Computed values

Calculations on Ti3AlC (C2/m) with SG4 yield a density of states within about 0.4 eV of the Fermi level of 0.689 states/eV per atom. Calculations on Y₄Ni₄Ga (C2/m, no. 12) with DFT-PBEsol yield an energy of formation of -0.5 eV/atom.